DFT results

- baddeleyite (ZrO₂), (Si(Zr) + Si(Zr)) complex, q = +1, S = 1/2, approximately C1 symmetry: PBEsol on HSE06 geometries net spin on all the O atoms 1.01 electrons, net spin on all the Si atoms 0.00 electrons, net spin on all the Zr atoms -0.01 electrons
- tetragonal SrTiO3 in I4/mcm, W on Ti's site, charge +1, spin 1/2, about C1 symmetry: HSE (remark: some of the distortion may be the host's own) net spin on all the O atoms 0.13 electrons, net spin on all the Sr atoms 0.02 electrons, net spin on all the Ti atoms 0.42 electrons, net spin on all the W atoms 0.44 electrons
- rutile SnO₂, Y(Sn) defect, charge +1, S = 1, approximately C2v symmetry: HSE net spin on all the O atoms 2.04 electrons, net spin on all the Sn atoms -0.03 electrons, net spin on all the Y atoms -0.01 electrons